Simulation summary

Compound & Symmetry & Method & ΔEf [eV per atom] \\
\hline
LuCoGe & Pnma & r2SCAN & -0.64 \\
PaCAs & P4/nmm & r2SCAN & -0.47 \\